Calculated properties

formula & case & functional & remark & A$_{iso}$(¹⁹⁷Au) [MHz] & ¹⁹⁷Au anisotropic hyperfine coupling b (A$_{∥}$ = a + 2b) [MHz] \\
\hline
Si & pair made of nitrogen at a substitutional site and gold at a substitutional site, charge +1, spin 1/2, about C1 symmetry, nucleus: Au with 3 Si at 2.42 to 2.44 Å, part of the defect, 2.42 Å from the atom with the most spin & HSE06 & transition-metal guests' couplings missed their lab check; the orbital term is left out, and may be large & -51.1 & 19.8 \\